Calculated properties

Within r2SCAN meta-GGA, monoclinic Ba2CaUO6 (space group P21/c) is found to have an incompressibility of 104 GPa.